Calculated properties

Q: What does HSE06 on r2SCAN geometries give for an O atom (bonded to 4 In at 2.12 to 2.52 Å) in non-crystalline In2O3 (defect-free quenched configuration #7) (remark: such values missed their lab check; a learned potential made the glass)?
A: The ¹⁷O quadrupolar coupling constant C_Q is -3.77 MHz.

Q: What does TASK give for an Si2Ga-coordinated Se replacing an N dangling-bond atom near the Si3N4/Al0.25Ga0.75N interface on the polar faces of Al0.25Ga0.75N (amorphous Si3N4 on Al0.25Ga0.75N(0001) (metal polarity), interface 1, 1.3 Å into the Si3N4) (remark: one site in one model; one charge is only metastable; the glass itself may hold the carrier; the defect moves or rebonds away from this site; the same calculation in HSE06 missed its lab check)?
A: The E_t − E_v (+2/+1), Al0.25Ga0.75N is 0.73 eV and the E_t − E_v (+2/0), Al0.25Ga0.75N is 0.65 eV.

Task: estimate the ωB97M-V//r2SCAN+rVV10 result for the reaction O-Sb(OEt)2* + O → O-Sb(OEt)(OCHMe)* + OH (hydrogen abstraction by a radical; following O-H* + Sb(OEt)3 → O-Sb(OEt)2* + EtOH; the grafted Sb is bonded to one O of the surface) on silanol-terminated SiO2(101) in the α-cristobalite structure, α_OH = 4.9 OH/nm² (single silanols only) (lateral cell area of 1.63 nm²) (remark: not checked against measurements).
Answer: reaction energy after desorption of the gaseous product, relative to the separated reactants -0.25 eV

Q: What does ωB97M-V//ωB97X-D3(BJ) give for the gas-phase reaction Rh(hfac)(CO)2 + CH3OH → RhH(CH3O)(hfac)(CO)2 (hfac: hexafluoroacetylacetonate)?
A: The Eckart transmission coefficient for the highest-energy transition state at 100 °C is 3, the Eckart transmission coefficient for the highest-energy transition state at 200 °C is 1.9, the Eckart transmission coefficient for the highest-energy transition state at 300 °C is 1.5 and the Eckart transmission coefficient for the highest-energy transition state at 400 °C is 1.4.

Q: What does r2SCAN + T-matrix and Boltzmann transport give for O-site S (S_O) in β-Ga2O3 (threefold-coordinated O site with two octahedral Ga neighbors, charge state +2, S relaxed off-site, no free-carrier scattering, 1×10²⁰ defects/cm³) (remark: this method missed its lab check on dopants that give free carriers)?
A: The mean inverse phonon lifetime at 1.5 THz from the defect mass difference alone is 0.021 ns⁻¹, the mean inverse phonon lifetime at 2 THz from the defect mass difference alone is 0.075 ns⁻¹, the mean inverse phonon lifetime at 3 THz from the defect mass difference alone is 0.32 ns⁻¹, the mean inverse phonon lifetime at 4 THz from the defect mass difference alone is 3.1 ns⁻¹ and the mean inverse phonon lifetime at 6 THz from the defect mass difference alone is 12 ns⁻¹.

Q: What does RPBE//rev-vdW-DF2 give for adsorbed AlH(CH3) on RhAl(110) (mixed Al/Rh termination, CH3 precoverage 7.9 nm⁻²) (lateral cell area: 1.01 nm²) (remark: the same calculation in rev-vdW-DF2 missed its lab check on clean surfaces; the surface itself rearranges; the layer rearranges into a higher form than its reference, and a lower one may exist)?
A: The ΔE_form with Al(s) and CH4(g) as reference states is 0.89 eV.

Q: What does GGA-PBEsol give for the band of the scissor of AsH2 bonded to Si (one mode per cell) at the reacting site after the step AsH3(g) → AsH2* + H* (at the two atoms of one dimer (bare Si and bare Si)) on clean 2×1-reconstructed Si0.75Ge0.25(001) surface (A_cell = 2.4 nm²) (remark: the product may have lower forms)?
A: The harmonic vibrational frequency is 926 1/cm.

Task: estimate the G0W0@ωB97X-D3(BJ)//ωB97X-D3(BJ) result for gaseous CHI3 (name: triiodomethane).
Answer: IE of occupied level 1, numbered from the top with degenerate levels merged 9.3 eV, IE of occupied level 2, numbered from the top with degenerate levels merged 9.7 eV, IE of occupied level 3, numbered from the top with degenerate levels merged 10.1 eV, IE of occupied level 4, numbered from the top with degenerate levels merged 10.5 eV, IE of occupied level 5, numbered from the top with degenerate levels merged 13.4 eV and IE of occupied level 6, numbered from the top with degenerate levels merged 15.0 eV

Task: estimate the LDA result for a rutile cell of 16 TiO2 formula units with substitution of 1 P for Ti and 1 N for O (lowest-energy configuration found, relaxed to zero stress, space group Cm, parent rutile axes with a ≤ b) (remark: not checked against measurements; the rutile cell is partly reconstructed; the rutile cell can't hold a distortion that may lower it).
Answer: a 4.563 angstrom, b lattice parameter 4.615 angstrom, cell length c 2.921 angstrom and cell volume divided by the number of formula units 30.76 Å3

Task: estimate the transition-state theory on r2SCAN+rVV10 result for the reaction Sn-O + NH3 → Sn-NH2 + H-O of one molecule with one Sn-O bond in glassy SnO2 (for one representative 2.07 Å Sn–O bond, attacked Sn coordinated by 5 O, leaving O by 3 Sn, at 113° and 128° to the breaking bond) (remark: not checked against measurements; a learned potential made the glass; other bonds change too; the search is unsure in glasses with a metal; includes the molecule's move from another atom, where it may react more easily; the attacked bond doesn't fully break; no tunnelling or back reaction).
Answer: log10 of the rate constant in s⁻¹ from the pre-reaction complex at 400 °C 3.9 and log10 of the rate constant in s⁻¹ from the pre-reaction complex at 900 °C 8.0

Task: estimate the r2SCAN+rVV10 + spin-orbit coupling result for P substituting for W in free-standing monolayer 2H-WS2 (remark: such values missed their lab check).
Answer: (0/1+) CTL above the VBM -0.14 eV, (0/1+) CTL below the CBM 1.85 eV, ε(+1/0) − E_vac -5.86 eV, (1-/0) CTL above the VBM 0.83 eV, (1-/0) CTL below the CBM 0.88 eV and ε(0/-1) − E_vac -4.89 eV

Task: estimate the r2SCAN+rVV10 result for the band of the bend of OH bonded to Ga (the higher in wavenumber of 2 such; one mode per cell) at the reacting site after the step O-H* + SiMe3(NMe2) → O-SiMe3* + HNMe2 on GaAs(110) with all Ga on-top sites singly occupied by OH and all As on-top sites by H (A_cell = 1.4 nm²) (remark: the product may have lower forms).
Answer: harmonic vibrational frequency 903 1/cm and harmonic frequency of the deuterated isotopologue (D replacing H) 671 1/cm

Task: estimate the r²SCAN result for the rearranged defect that replaces one Al with N in AlOs in Pm-3m, No. 221 (remark: may depend on the cell's size; probably only metastable against splitting into two defects).
Answer: N offset from the closest perfect-lattice Al site 1.50 angstrom

Q: What does LAK on r2SCAN geometries give for an O atom (bonded to 3 Ga; 3.61 Å from the defect) at interstitial H (charge -1; as H on metal; nearest metals Ga at 1.7 Å, Ga at 1.8 Å, Ga at 2.7 Å, Ga at 3.2 Å and Ga at 3.2 Å) in amorphous indium gallium oxide with an atomic In:Ga ratio of 1:5 (remark: such values missed their lab check; a learned potential made the glass; usually not the lowest form at this charge)?
A: The ¹⁷O quadrupolar coupling constant C_Q is 4.78 MHz.

Q: What does HSE06 on r2SCAN geometries give for bulk SiGe (F-43m) in which S substitutes for 6.25% of the Si (N_S = 1.5×10²¹ cm⁻³) (chemically ordered alloy, ordered neutral dopants, lattice constants fixed at pristine r2SCAN values, dopant site symmetry -43m, SOC neglected) (remark: not checked against measurements)?
A: The calculated bandgap of the undoped material is 1.091 eV.

Task: estimate the r2SCAN on HSE06 geometries result for C on O's site next to Y on Hf's site in HfZrO4 in Pc (polar orthorhombic phase, Hf and Zr in alternate (001) planes, charge 0, spin 1/2, on the O site with 2 Hf and 2 Zr at a mean 2.19 Å, about C1 symmetry, nucleus: Hf with 6 O at 2.07 to 2.24 Å and 1 C at 2.41 Å, 2.41 Å from the atom with the most spin) (remark: this charge is never the stable one; the isotropic part lacks core polarization).
Answer: ¹⁷⁷Hf isotropic hyperfine parameter a_iso 61.6 MHz and dipolar ¹⁷⁷Hf hyperfine coupling constant T (A∥ = a_iso + 2T) 5.87 MHz

Task: estimate the r²SCAN result for an In atom (bonded to 5 O; 2.86 Å from the defect) at interstitial H (charge +1; as a hydroxyl; nearest metals Ga at 2.2 Å, Ga at 2.4 Å, Ga at 2.5 Å, In at 2.9 Å and Ga at 3.3 Å) in amorphous In-Ga oxide (In:Ga = 1:2) (remark: not checked against measurements; a learned potential made the glass; without the cell's charged background, about 0.2 eV higher per unit of positive charge; with the core hole its sign may differ).
Answer: initial-state In 1s core-level shift (CLS) from the mean In binding energy in the defect-free film 0.13 eV and initial-state contribution to the In 1s binding energy shift, referenced to the same atom with no defect present 0.14 eV

Q: What does r2SCAN + T-matrix and Boltzmann transport give for Al-site W (W_Al) in AlSb in F-43m, No. 216 (defect charge +1, spin moment 2 μ_B, concentration 1·10²⁰ cm⁻³, neglecting scattering by free electrons and holes) (remark: this method missed its lab check on dopants that give free carriers; leaves out scattering by the defect's spin or reorientation)?
A: The lattice thermal conductivity at 300 K with defect scattering from the mass difference only is 26.2 W/mK.

Q: What does LAK on r2SCAN geometries give for a Zn atom (bonded to 3 O; 3.48 Å from the defect) at an O vacancy holding one H (charge +1; as H on metal; the missing O was bonded to 1 In and 3 Zn; nearest metals Zn at 2.0 Å, Zn at 2.1 Å, In at 2.4 Å, Zn at 2.8 Å and Zn at 3.4 Å) in amorphous indium zinc oxide with an atomic In:Zn ratio of 1:3 (remark: such values missed their lab check; a learned potential made the glass)?
A: The C_Q(⁶⁷Zn) is 55.0 MHz.

Task: estimate the optB88-vdW//rev-vdW-DF2 result for SiH3N(CH3)2 adsorbed on Si-terminated IrSi(011) (axes b < a < c) precovered with 2.5 CH2CHCH2 per nm² (lateral cell area: 1.57 nm²) (remark: the same calculation in rev-vdW-DF2 missed its lab check on clean surfaces; the layer rearranges into a higher form than its reference, and a lower one may exist; it may split as it lands; a pose with a barely broken bond is lower; an adsorbed state may be short-lived).
Answer: adsorption energy relative to that on the clean surface (positive = destabilized) 1.01 eV

Q: What does r2SCAN-D4//ωB97X-D3(BJ) give for gaseous Ge(hmds)(OH) (name: (bis(trimethylsilyl)amido)(hydroxo)germanium) (remark: not checked against measurements)?
A: The VIE is 8.26 eV, the IE_ad is 7.76 eV, the adiabatic EA is 0.59 eV and the anion vertical electron detachment energy (VEDE) is 1.15 eV.

Q: What does HSE06 on r2SCAN geometries give for an O atom (bonded to 3 Ga at 1.87 to 2.09 Å) in In-Ga-Zn oxide (amorphous, 1:4:1 metal atomic ratio) (defect-free quenched configuration #4) (remark: such values missed their lab check; a learned potential made the glass)?
A: The ¹⁷O quadrupolar coupling constant C_Q is 5.28 MHz.

Task: estimate the harmonic transition-state theory on rev-vdW-DF2 result for the reaction Sc(N(CH3)2)3* → Sc(CH3NCH2)(N(CH3)2)2* + H* on Al/Sc-terminated Al3Sc(111) precovered with 10.3 H per nm² (2.03 nm² cell) (remark: this method missed its lab check on clean surfaces' barriers; may be too fast, as any rise to the separated fragments isn't counted).
Answer: log10 of the reactive sticking coefficient at 300 °C, neglecting site blocking by the layer 0.0

Q: What does HSE give for the Sn-vacancy pair (Sn_Ga–V_Zn) in ZnGaInO4 in P2/m, No. 10 (cation-ordered structure, total magnetic moment 1 μB for q = +2 and 0 μB for q = +1) (remark: one charge is never the lowest (negative U); such values missed their lab check)?
A: The Franck–Condon shift d_FC in charge state +2, from the geometry of charge state +1 is 1.30 eV, the mean number of phonons emitted (Huang–Rhys factor) on relaxing in charge state +2 from the charge +1 geometry is 36, the energy of the effective phonon mode at charge +2, 1D configuration coordinate for the +2/+1 transition is 32 meV, the Franck–Condon shift d_FC in charge state +1, from the geometry of charge state +2 is 1.57 eV, the mean number of phonons emitted (Huang–Rhys factor) on relaxing in charge state +1 from the charge +2 geometry is 42 and the energy of the effective phonon mode at charge +1, 1D configuration coordinate for the +2/+1 transition is 34 meV.

Task: estimate the r2SCAN+rVV10 result for the ligand transfer O* + Hacnac → O-H* + acnac* (acnac = 4-iminopent-2-en-2-olate), which hands acnac to a top Mg atom (originally bonded to 5 O) on clean MgO(100) (A = 1.41 nm² per surface cell).
Answer: N-Mg separation at the saddle point (bond formed in the reaction) 3.17 angstrom, H-O separation at the saddle point (bond formed in the reaction) 1.22 angstrom, r(H-N) at the TS, bond broken 1.32 angstrom and lower bound on the imaginary frequency of the transition state 970 1/cm

Q: What does HSE give for Ti-site Tc (Tc_Ti) in tetragonal TiSrO3 (charge +2, spin 1/2, about C1 symmetry, nucleus: O with 1 Tc at 1.87 Å, 1 Ti at 2.13 Å and 2 Sr at 2.73 to 2.75 Å, 1.87 Å from the atom with the most spin) (remark: some of the distortion may be the host's own)?
A: The Fermi contact hyperfine coupling a_iso of ¹⁷O is -6.56 MHz, the anisotropic part b of the ¹⁷O hyperfine interaction (A∥ = a_iso + 2b) is -16.9 MHz, the spin-up minus spin-down electron count in the atom's Voronoi cell is 0.100 electrons, the site-projected net spin of s character (PAW sphere) is 0.001 electrons and the p contribution to the site's PAW-sphere spin magnetisation is 0.073 electrons.

Task: estimate the ωB97M-V/SMD//B3LYP-D4 result for aqueous-phase V–O bond scission by HF + H3O⁺ in the V2O5 model cluster VO(OH)2-OVO(OH)2 (3 more waters included explicitly, 1 mol dm⁻³ etchant with its components already associated, metal first takes up the new ligand) (remark: this method missed its lab check; includes the metal's uptake of water; the metal may hold too few waters; forms with a further bridge, which can be much lower, were left out).
Answer: ΔE_el of the intermediate vs. separated reactants (scissile bond intact, new non-aqua ligand on the metal) -76.9 kJ mol⁻¹

Q: What does LAK with a full core hole on r2SCAN geometries give for an O atom (of a hydroxyl; neighbours Ga at 1.84 Å (which has 4 O), Ga at 1.92 Å (5 O); H at 0.993 Å; 0.99 Å from the defect) at interstitial H (charge +1; as a hydroxyl; nearest metals Ga at 2.3 Å, Ga at 2.4 Å, Ga at 2.6 Å, Ga at 3.3 Å and Ga at 3.3 Å) in amorphous gallium zinc oxide with an atomic Ga:Zn ratio of 2:1 (spectral broadening 1 eV, measured ZnO peak used as the energy calibration standard) (remark: not checked against measurements; a learned potential made the glass)?
A: The oxygen K-edge photoabsorption cross section at peak 1 of 2 is 0.98 Mb and the σ_abs at O K-edge peak 2 of 2 is 1.44 Mb.

Task: estimate the DD-PBE0 on HSE06 geometries result for the C-Mg pair (C_N–Mg_B) in zinc blende BN (charge +1, spin 1/2, about C1 symmetry, nucleus: Mg with 3 N at 1.86 to 1.93 Å and 1 C at 1.92 Å, part of the defect, 1.93 Å from the atom with the most spin) (remark: probably depends on the cell's size; the isotropic part lacks core polarization).
Answer: isotropic HFCC of magnesium-25 10.5 MHz and ²⁵Mg axial hyperfine parameter b (A∥ = a + 2b) -2.21 MHz

Task: estimate the HSE06 ΔSCF on r2SCAN+rVV10 geometries result for an F atom (in F5W; bonded to W; accepting an H bond from O; one of 4 alike) of the adsorbed product of the step O-H* + WF6 → O-WF5* + HF on Ge(100)-(2×1), with one OH and one H on each dimer, and every OH on the same side of the row (coverage 0.78 per nm²) (remark: not checked against measurements; the product may have lower forms; less sure, as electrons probably drifted into a level that the hole pulls down).
Answer: ΔBE(F 1s) vs. F bonded to W in WF6(g) -3.11 eV

Q: What does r²SCAN give for interface diffusion of B along the Rh(111)‖3C-SiC(111) coincidence interface (Si-terminated 3C-SiC) (4:3 supercell match, relative rotation 30°, with the strain (0.7% and 0.7%) applied to SiC) (remark: this method missed its lab check; an idealized interface)?
A: The activation energy Q for diffusion parallel to [-101], incl. any defect formation is 1.59 eV, the activation energy Q for diffusion parallel to [1-21], incl. any defect formation is 1.59 eV, the change in diffusion activation energy from bulk to boundary (direction of lowest activation energy) is -0.57 eV and the ΔQ + E_seg for the direction of lowest activation energy, with ΔQ = Q_gb − Q_bulk is -0.88 eV.

Q: What does HSE06-D3(BJ)//r2SCAN+rVV10 give for the etch step *ZnF + HF(g) → *ZnF-F + H (on 1 O), where F is shared with Zn and Zn (HF splitting its H-F bond) on wurtzite-phase ZnO(10-10) after fluorination, at 11.9 F per nm² (initial Zn coordination: O at 1.88, O at 1.93, O at 1.99, F at 2.05 Å, lateral cell area 1.34 nm²) (remark: not checked against measurements; the surface is metastable, as it has a lower form)?
A: The energy change on adsorption of the intact reactant (negative if bound) is -0.39 eV and the reaction energy ΔE_r (product relative to isolated reactants) is -0.83 eV.